CsVCl<sub>6</sub>(110) surface in No. 216, 17.7 Å thick film | HSE06 hybrid DFT | theoretical smallest direct gap: 2.047 eV
TaV<sub>3</sub>Ga<sub>2</sub>C<sub>2</sub> in No. 156, Fe<sub>V</sub> (site 1 of 3), doped with 8.33% iron | r2SCAN meta-GGA | lattice constant a: 2.982 Å | lattice constant c: 12.90 Å | mean distance from the doped site to its 3 nearest neighbours: 2.043 Å | change in volume per atom: -0.158 %
CoNi3Cu2Al6 in Amm2, neutral Ni vacancy (site 3 of 3), 24-atom cell | TM | density of states within about 0.4 eV of the Fermi level: 0.410 states/eV per atom
Ta3NbTi2C6 in P3m1, neutral Ti vacancy (site 1 of 2), 48-atom cell | r2SCAN meta-GGA | mean outward shift of the defect site's first shell of neighbours: 0.060 Å | largest shift of a host atom: 0.082 Å
Nb<sub>8</sub>Ir(001) surface in No. 69, 13.7 Å thick film | r2SCAN meta-GGA | mean distance to the nearest neighbour: 2.764 Å | distance between the film's outermost nuclei: 11.41 Å | shortest distance between two atoms: 2.738 Å
ordered Cd<sub>0.5</sub>Hg<sub>0.5</sub>Te in No. 152, V<sub>Te</sub><sup>×</sup>, 36-atom simulation cell, with respect to the elemental phases | DFT-LDA (remark: doubtful: it includes the strain energy of another functional's geometry) | formation energy: 1.39 eV
ZrMoWO8 in Cm | DFT (PBEsol) (remark: doubtful: the cell and its end members may not have kept one structure) | energy of mixing from ZrMo2O8 and ZrW2O8 in the C2/m structure: 2.084 meV/atom
Zr2VCoCu2 in C2/m | DFT (PBEsol) | longitudinal speed of sound in a polycrystal: 5.566 km/s | transverse speed of sound in a polycrystal: 2.840 km/s | elastic Debye temperature: 388.1 K
YAgAl<sub>4</sub>Ge<sub>2</sub>(11-20) surface in No. 166, 8.4 Å thick film | MACE-MPA-0 (machine-learned potential) | surface energy: 0.85 J/m²
ordered Mg<sub>3</sub>In<sub>0.75</sub>Ga<sub>0.25</sub> in No. 123, Al<sub>Mg</sub> (site 4 of 5), 1 out of 48 | DFT (PBEsol) | substitution energy: 0.25 eV
CsRbCd<sub>2</sub>OSe<sub>2</sub> in No. 2 | DFT (PBEsol) | mean electron effective mass: 0.20 electron masses
In<sub>3</sub>Al<sub>2</sub>N<sub>4</sub>As(11-20) surface in No. 160, 7.0 Å thick film | HSE06 hybrid DFT | theoretical band gap: 0.91 eV
NbMn<sub>4</sub>P<sub>2</sub>(001) surface in No. 136, 7.2 Å thick film | r2SCAN meta-GGA | work function: 4.44 eV
AuSn<sub>3</sub>Sb in No. 14 | HSE06 hybrid DFT (remark: doubtful: it includes the strain energy of another functional's geometry) | formation energy: 0.06 eV per atom
antiperovskite Y<sub>3</sub>SnC | AM05 | density of states within about 0.4 eV of the Fermi level: 0.432 states/eV per atom
Zr8NO2 in P-3m1 | HSE06 hybrid DFT (remark: doubtful: it includes the strain energy of another functional's geometry) | formation energy: -1.34 eV per atom
Y<sub>2</sub>IrPd<sub>3</sub>Ga<sub>4</sub> in No. 115, Zn<sub>Ga</sub> (site 2 of 3), 1 out of 12 | r2SCAN meta-GGA | density of states within about 0.4 eV of the Fermi level: 0.514 states/eV per atom
ordered Mg<sub>0.5</sub>Zn<sub>0.5</sub>Sc in No. 99 | PET-OMAD-S (machine-learned potential) | lowest optical phonon at the zone centre (negative if imaginary): 128.4 cm⁻¹
Ni<sub>8</sub>SnAs<sub>2</sub> in No. 2 | HSE06 hybrid DFT (remark: doubtful: it includes the strain energy of another functional's geometry) | formation energy: -0.22 eV per atom
La<sub>8</sub>Ga<sub>2</sub>Si in No. 2, Ga<sub>i</sub><sup>×</sup>, 33-atom supercell | r2SCAN+SOC | density of states within about 0.4 eV of the Fermi level: 1.000 states/eV per atom
Fe6Mn2Co in R-3 | HSE06 hybrid DFT | net magnetic moment: 3.11 μB per atom
CaY<sub>2</sub>Ag<sub>6</sub>(10-10) surface in No. 191, 14.0 Å thick film | DFT (PBEsol) | theoretical band gap: 0.00 eV
Sn<sub>3</sub>Ge<sub>8</sub>Si<sub>3</sub> in No. 8, Ga<sub>Ge</sub> (site 5 of 8), 1 out of 16 | DFT (PBEsol) (remark: doubtful: it relaxed to a cell whose proportions differ from the given one's by over 8%) | substitution energy: -0.04 eV
PdCrO4 in I41md, (100) surface, 9.5 Å film | HISS (remark: doubtful) | theoretical band gap: 1.85 eV